DFT results

| Formula | Space group | System | Method | Remark | Result |
|---|---|---|---|---|---|
| zinc manganese titanium oxide ZnMn2TiO6 | R3 | under biaxial strain of -0.75% in the (0001) plane | r²SCAN+rVV10 | doubtful | harmonic average of the effective mass of holes over crystal directions 2.371 m_e |
| Ti3Mo5 | P4/mmm | +1.2% biaxial strain in the (110) plane | PBEsol | - | density of states N(E) averaged over approximately EF ± 0.2 eV 1.036 states/eV per atom; strain energy per atom 3.559 meV/atom; avg. in-plane stress (+ = tension) 2.989 GPa |
| rubidium potassium copper arsenide RbK4CuAs2 | R-3m | lattice parameters set to RbK4CuSb2 values | r²SCAN | - | electron effective mass m* 0.20 m_e |
| barium lanthanum tantalum oxide Ba2LaTaO6 | R-3 | uniaxial [1-100] strain of -0.75% | HSE06 | doubtful | electron effective mass m* 0.72 m_e |